Calculated properties

HSE06 ΔSCF on r2SCAN geometries predicts that amorphous In-Zn oxide (In:Zn = 2:1) (defect-free, quenched sample 6) (remark: such values missed their lab check; a learned potential made the glass) has a Δ[EB(O 1s) − EB(In 3d)] (mean binding energies, relative to crystalline In2O3) of -0.13 eV and a Δ[EB(O 1s) − EB(Zn 2p)] (mean binding energies, relative to crystalline ZnO) of -0.46 eV.